First-principles data

Crystal, Space group, Method, Result
Ta5W3, R32, EAM (force field), shear modulus (Hill average) 89.25 GPa; Young's modulus (Hill average) 236.5 GPa; highest zone-centre vibration of the computed cell 246.1 cm⁻¹; energy of mixing from Ta and W in the Pm-3n structure -10.27 meV/atom; Poisson's ratio (Hill average) 0.325; longitudinal speed of sound in a polycrystal 4.456 km/s
CdHgZn₃Te₅, No. 8, PET-OMAD-S (machine-learned potential), shear modulus (Hill average) 18.27 GPa; Young's modulus (Hill average) 48.23 GPa; Poisson's ratio (Hill average) 0.320; longitudinal speed of sound in a polycrystal 3.317 km/s; transverse speed of sound in a polycrystal 1.708 km/s; elastic Debye temperature 182.4 K